amorphous multicomponent oxide with In, Ga and Zn cations in a mole ratio of 1:4:1, O atom (bonded to 3 Ga; 3.13 Å from the defect) at interstitial H (charge -1; as a hydroxyl; nearest metals Zn at 2.7 Å, In at 2.7 Å, In at 3.1 Å, Zn at 3.2 Å and Ga at 3.3 Å)
functional: HSE06 on r2SCAN geometries
remark: such values missed their lab check; a learned potential made the glass; metals trap two of the electrons, and in HSE06 such forms are almost never as stable as charge +1
¹⁷O quadrupolar coupling constant C_Q: 5.72 MHz

amorphous multicomponent oxide with In, Ga and Zn cations in a mole ratio of 2:1:1, O atom (bonded to 3 In at 2.07 to 2.17 Å), pristine, quenched model 8
functional: r2SCAN with semicore states
remark: such values missed their lab check; a learned potential made the glass
¹⁷O quadrupolar coupling constant C_Q: 5.38 MHz

a-InGaO (In:Ga = 3:1), O atom (bonded to 2 In and 1 Ga; 3.68 Å from the defect) at interstitial H (charge +1; as a hydroxyl; nearest metals In at 2.4 Å, In at 2.4 Å, In at 2.8 Å, In at 2.9 Å and In at 2.9 Å)
functional: LAK on r2SCAN geometries
remark: such values missed their lab check; a learned potential made the glass
¹⁷O quadrupolar coupling constant C_Q: 5.06 MHz

amorphous multicomponent oxide with In, Ga and Zn cations in a mole ratio of 1:2:1, O atom (bonded to 1 In and 2 Ga; 3.56 Å from the defect) at an O vacancy holding one H (charge +1; as H on metal; the missing O was bonded to 1 In, 1 Ga and 1 Zn; nearest metals Zn at 2.0 Å, Ga at 2.0 Å, In at 2.9 Å, Ga at 3.1 Å and Ga at 3.2 Å)
functional: HSE06 on r2SCAN geometries
remark: such values missed their lab check; a learned potential made the glass
¹⁷O quadrupolar coupling constant C_Q: 5.01 MHz